First-principles data

At the DFT-PBEsol level, Ta3VMn4Co8 in Pm-3m (+1% biaxial strain in the (111) plane) shows a cell length a of 5.850 Å, a crystallographic density Dx of 10.66 g/cm3, a mean NN distance of 2.491 Å, a shortest Co–X distance (X in the first shell) of 2.457 Å, a longest Co–X distance (X = first-shell neighbor) of 2.990 Å and an εzz (z normal to the (111) plane) of -0.716 %.
According to DFT-r2SCAN, Ti3Nb2V2N7 in R3m has a cell length a of 2.998 Å, a c-axis lattice parameter of 51.92 Å, a crystallographic density Dx of 6.526 g/cm3, a mean NN distance of 2.108 Å, a shortest V–X distance (X in the first shell) of 2.066 Å and a longest V–X distance (X = first-shell neighbor) of 2.086 Å.